Computed values

Within r2SCAN meta-GGA, Ni2Al2Ge [P3m1] is found to have an E_f of -0.51 eV per atom.
Within r2SCAN meta-GGA, Zr3Ti3Pd16Al7 intermetallic [P4/mmm] is found to have a magnetic moment per atom of 0.00 μB per atom.